Simulation summary

PBEsol predicts that the (110) surface of Ta3Mo8 (C2/m) (8.3 Å film) has a N(E) within ~0.2 eV of E_F of 0.803 states/eV per atom.
PBEsol gives a Nb2CSi(11-20) slab (P6_3/mmc, #194) (4.8-Å-thick slab) an E_surf of 2.65 J m-2.
r2SCAN predicts that Mn at the Mg position (8-fold site) in Mg-Sc-Au compound Mg4Sc5Au (P4/mmm, #123) (sublattice concentration 1/16) has a unit-cell edge length a of 3.530 angstrom, a unit-cell edge length c of 17.58 angstrom, an avg. dopant–NN distance (8 neighbors) of 2.797 angstrom and a ΔV/V (per-atom volumes) of -1.626 %.
SevenNet-l3i5 (machine-learned potential) predicts that SrPdIn (Pnma) has a formation energy from the elements of -0.66 eV per atom.
HSE06 predicts that a (001)-oriented surface of Pd-Au-Al compound Pd5AuAl6 (P2/m, #10) (19.5-Å-thick slab) (remark: doubtful: it includes the strain energy of another functional's geometry) has an E_surf of 1.30 J m-2.
PBEsol+DMFT predicts that the zirconium vanadium oxide ZrVO4 (P2/c, #13) has a maximum long-time d-shell magnetic moment in the paramagnetic phase of 0.978 Bohr magnetons and a largest equal-time local magnetic moment of any d shell of 1.538 Bohr magnetons.
PET-OMat-S (machine-learned potential) predicts that the strontium magnesium carbide SrMgC4 (C2/m, #12) (remark: doubtful: the cell and its end members may not have kept one structure) has a mixing enthalpy with respect to C2/m MgC2 and C2/m SrC2 of -3.238 meV atom⁻¹.
r2SCAN gives a neutral Sb vacancy in Mg4SnSb (P4/mmm) (48-atom cell, from the pure elements) a formation energy of 1.10 eV.
HSEsol predicts that a (001)-oriented surface of titanium oxide TiO2 (Pnma, #62) (9.0-Å-thick slab) has a calculated E_g of 4.05 eV. In experiments on bulk TiO2 (phase not stated), the band gap is 3.2 eV.
HISS predicts that a (100)-oriented surface of cesium thallium vanadium selenide Cs2TlVSe4 (I-42m, #121) (8.4-Å-thick slab) (remark: doubtful: it includes the strain energy of another functional's geometry) has an E_surf of 0.15 J m-2.
PBEsol gives a (001) film of lanthanum nickel germanide La3Ni3Ge2 (roughly 8 angstroms thick, using the ordered phase's crystallographic axes, outermost lanthanum atoms replaced by scandium) an average nearest-neighbor distance of 2.488 angstrom, a vertical distance between the top and bottom atoms of 5.065 angstrom and a shortest interatomic distance between a substituted site and the remainder of the film of 2.865 angstrom.
r2SCAN gives Mn6Si3Ge (R3m, #160) a calculated density of 5.723 g/cm^3, an average nearest-neighbor distance of 2.464 angstrom, a unit-cell edge length a of 5.094 angstrom, a unit-cell edge length c of 18.85 angstrom, an avg. distance from Ge to its 6 NNs of 2.479 angstrom and an avg. distance from Si to its 6 NNs of 2.518 angstrom.
vdW-DF3-opt1 gives a (10-10)-oriented surface of yttrium tin carbide Y2SnC (P6_3/mmc, #194) (15.5-Å-thick slab) a calculated E_g of 0.00 eV.
PBEsol gives an In6P2As3Sb(110) slab (P2/m, #10) (6.9-Å-thick slab) a vacuum work function of 4.52 eV.
PET-OMat-S (machine-learned potential) predicts that the nickel hafnium arsenide NiHfAs2 (P4/nmm, #129) has a formation energy from the elements of -0.64 eV per atom.
PBEsol predicts that a MgCd2SSe2(100) slab (Cmc2_1, #36) (12.6-Å-thick slab) has an E_surf of 0.34 J m-2.
HSE12s gives a neutral Y vacancy defect (site 1 of 2) in sodium yttrium silver selenide NaY2AgSe4 (P2/m, #10) (32 atoms per supercell) (remark: doubtful: a hybrid seldom loses a moment, so this one has probably kept a false state from its start) a calculated largest spacing between adjacent energy levels near the Fermi level of 2.072 eV, a calculated electronic gap between occupied and empty levels of 0.000 eV, a net spin magnetisation per cell of 0.000 Bohr magnetons and a largest local magnetic moment (spin contribution) of 0.000 Bohr magnetons.
HISS gives a (010)-oriented surface of Mg-Co-Ga compound MgCoGa2 (P2_1/c, #14) (10.7-Å-thick slab) a vacuum work function of 4.57 eV.
LDA+U+SOC gives MnS2O6F2 (P-3, #147) a largest local magnetic moment (spin contribution) of 4.667 Bohr magnetons and a magnitude of the largest atomic orbital magnetic moment of 0.001 Bohr magnetons.
r2SCAN+D3(BJ) gives the (110) surface of Hf4IrAu (P4/mmm) (4.6 Å film) a N(E) within ~0.2 eV of E_F of 0.954 states/eV per atom.
PBEsol predicts that a neutral Na vacancy defect in sodium niobium sulfide NaNbS6 (Cc, #9) (32-atom supercell, referenced to the pure elements) has a formation energy of 2.69 eV.
PBEsol predicts that a (101)-oriented surface of Sc-Hf-Ru compound Sc2HfRu3 (P4/mmm, #123) (6.0-Å-thick slab) has a vacuum work function of 3.62 eV.
optB88-vdW predicts that Ga substituting for Sn in Ca2SnGeTe4 (P2/m) (1 in 4) (remark: doubtful: it includes the strain energy of another functional's geometry) has a substitution energy of 0.60 eV.
MACE-MPA-0 (machine-learned potential) predicts that In2Al2AsSb3 (P3m1, #156) has a second-order elastic constant C44 of 19.00 GPa, a ν_VRH of 0.302, a Vickers hardness H_V from an empirical formula of 3.244 GPa, a longitudinal wave velocity of the polycrystalline aggregate of 3.970 km s⁻¹, a transverse wave speed c_T in a polycrystalline solid of 2.116 km s⁻¹ and a Θ_D (elastic) of 223.3 K.